Rb2Si4O9 in P63/m, hexagonal by DFT-r2SCAN → average energy of the polar LO modes 70 meV